First-principles data

Calculations on the Si(SiH3)(OH)2-SiH3 + HO2⁻ reaction in water (Si–Si bond oxidation, silicon cluster model) (1 further explicit water, etchant at 1 mol/L, multistep oxidation) with DLPNO-CCSD(T)/CBS//B3LYP-D4 plus ωB97M-V/SMD solvation (remark: this method missed its lab check; the change with temperature is unreliable; rough, as its top isn't a saddle; with so few waters the barrier may be far off) yield a log10 of the Eyring rate constant per bond (s⁻¹) at 80 °C and 1 M etchant of 8.4.
With ωB97M-V/C-PCM//B3LYP-D4, we obtain for the aqueous cleavage of the Sc-O bond of ScCl2(H2O)-OSc(OH)2(H2O) (a cluster model of Sc2O3) by H3PO4 (3 further explicit waters, etchant at 1 mol/L, a path on which the metal first binds the new group) (remark: this method missed its lab check; in ωB97M-V/SMD it lies below a neighboring minimum, so is no barrier from that side; includes the metal's uptake of water; the metal may hold too few waters; forms with a further bridge, which can be much lower, were left out) a relative free energy of the second transition structure (H transfer) at 25 °C, with the sum of the isolated reactants set to zero of -141.5 kJ/mol.
With r2SCAN+rVV10//rev-vdW-DF2, we obtain for the reaction H2* → 2 H* on N(CH3)2-precovered (4.3 nm⁻²), Al/Sc-terminated Al3Sc(111) (1.16 nm² cell) (remark: the same calculation in rev-vdW-DF2 missed its lab check on clean surfaces' barriers; it binds differently on the clean surface) an ETS(covered) − ETS(clean), both relative to the gas phase of 0.02 eV.
With HSE06 at r2SCAN's lattice, we obtain for Ge on C's site next to interstitial C in C [Fd-3m] (charge +1, C1 but nearly Cs symmetry, local vibrational mode: the highest of 3 found about its light atoms, mainly a stretch of C-C) a wave number within the harmonic approximation of 1888 cm⁻¹.
With r2SCAN with semicore states, we obtain for a Zn atom (bonded to 4 O at 1.91 to 1.97 Å) in amorphous In-Zn mixed oxide with a molar In-to-Zn ratio of 1:2 (defect-free, quenched sample 4) (remark: such values missed their lab check; a learned potential made the glass) a ⁶⁷Zn NQCC (C_Q) of 20.7 MHz.
Calculations on F⁻-assisted Ge–Si bond oxidation by H2O2 in water for the GeH(OH)2-SiH3 cluster model of SiGe (3 further explicit waters, etchant at 1 mol/L, its parts already together, multistep oxidation) with ωB97M-V/C-PCM//B3LYP-D4 (remark: this method missed its lab check; no saddle was found, so a constrained structure stands in for it) yield a relative free energy of TS2 at 25 °C (Ge-Si cleavage, separated reactants taken as zero) of 14.7 kJ/mol, a Gibbs energy at 25 °C of the third activated complex (formation of the Si–O bond and transfer of hydrogen) taking the separated reactants as zero of 15.1 kJ/mol and a Gibbs free energy of TS4 (Si–F cleavage and H transfer) relative to the separated reactants at 25 °C of 21.7 kJ/mol.
Calculations on a surface Zn atom (bonded to 3 O, and to F of the adsorbate; level with the adsorbate-free surface's top heavy atom) beside reacted ClF3 (split into ClF2 (on O and Zn) and F (on Zn)) on clean (10-10) surface of wurtzite ZnO (coverage 0.75 per nm²) with PBEsol ΔSCF on r2SCAN+rVV10 geometries (remark: its lab check passed, but had no case like this; other products may be lower) yield a ΔBE(Zn 2p3/2) vs. the substrate peak of 0.15 eV.
With r2SCAN ΔSCF on r2SCAN+rVV10 geometries, we obtain for an F atom (in F4W; bonded to W; F-W 1.85 Å) of the adsorbed product of the step WF5* → WF4* + F* (earlier: WF6 dissociates at its bond to F) on pristine (-111) facet of m-HfO2 (coverage 0.76 per nm²) (remark: its lab check passed, but had no case like this; the product may have lower forms; less sure, as electrons probably drifted into a level that the hole pulls down) a F 1s BE (vs. E_vac of the adsorbate-free surface, one-point calibration to experiment) of 690.65 eV.